{"formula": "Bi-I", "case": "at 3 GPa", "xc": "DFT-PBE", "cell parameter a [Å]": 4.519, "length of lattice vector c [Å]": 11.52, "mass per unit volume [g/cm3]": 10.22, "nearest-neighbor distance averaged over all atoms [Å]": 3.084, "minimum first-shell coordination distance d_min of Bi [Å]": 3.084, "distance from Bi to its farthest first-shell neighbor [Å]": 3.084, "expt.": "Bi (rhombohedral, R-3m) at ambient pressure: density = 9.8 g/cm³ (298 K); Bi (α, R-3m) at ambient pressure: a = 4.546, c = 11.862 Å (298 K, hexagonal cell, average of several determinations)"}
{"formula": "β-Ge3N4", "case": "-1% biaxial strain in the (0001) plane", "xc": "DFT-PBE", "cell parameter a [Å]": 8.076, "length of lattice vector c [Å]": 3.139, "mass per unit volume [g/cm3]": 5.131, "nearest-neighbor distance averaged over all atoms [Å]": 1.851, "minimum first-shell coordination distance d_min of N [Å]": 1.846, "distance from N to its farthest first-shell neighbor [Å]": 1.860, "expt.": "unstrained Ge3N4 (hexagonal): density = 5.25 g/cm³ (powder, 298 K); unstrained Ge3N4 (β, P63/m): a = 8.028, c = 3.077 Å"}
{"formula": "Zn2Si2S3Te3", "sg": "#12", "xc": "DFT-PBE", "cell parameter a [Å]": 19.37, "lattice parameter b [Å]": 3.735, "length of lattice vector c [Å]": 6.639, "mass per unit volume [g/cm3]": 4.848, "nearest-neighbor distance averaged over all atoms [Å]": 2.442, "lattice parameter β (conventional cell) [degrees]": 108.2}
{"formula": "MoTaSi2", "sg": "#25", "case": "at 2.5 GPa", "xc": "DFT (r2SCAN)", "cell parameter a [Å]": 4.536, "lattice parameter b [Å]": 7.578, "length of lattice vector c [Å]": 6.834, "mass per unit volume [g/cm3]": 9.417, "nearest-neighbor distance averaged over all atoms [Å]": 2.522, "d_avg (Mo site to first-shell neighbours) [Å]": 2.710}
{"formula": "AgCuGa2Se4", "sg": "#82", "case": "+1% biaxial strain in the (001) plane", "xc": "DFT-PBEsol", "cell parameter a [Å]": 5.797, "length of lattice vector c [Å]": 11.05, "mass per unit volume [g/cm3]": 5.604, "nearest-neighbor distance averaged over all atoms [Å]": 2.443, "minimum first-shell coordination distance d_min of Ga [Å]": 2.440, "distance from Ga to its farthest first-shell neighbor [Å]": 2.456}
{"formula": "CaFe3Cr4O12", "sg": "#204", "xc": "PBE+U", "cell parameter a [Å]": 7.474}
{"formula": "Ti2RuIrO8", "sg": "Cmm2", "case": "-1% uniaxial strain along [010]", "xc": "DFT-PBE", "cell parameter a [Å]": 6.575, "lattice parameter b [Å]": 6.525, "length of lattice vector c [Å]": 6.010, "mass per unit volume [g/cm3]": 6.659, "nearest-neighbor distance averaged over all atoms [Å]": 1.949, "minimum first-shell coordination distance d_min of Ti [Å]": 1.927}
{"formula": "In4AlP5", "sg": "#160", "case": "-2% uniaxial strain along [0001]", "xc": "DFT-PBEsol", "cell parameter a [Å]": 4.118, "length of lattice vector c [Å]": 49.22, "mass per unit volume [g/cm3]": 4.418, "nearest-neighbor distance averaged over all atoms [Å]": 2.477, "minimum first-shell coordination distance d_min of P [Å]": 2.339, "distance from P to its farthest first-shell neighbor [Å]": 2.537}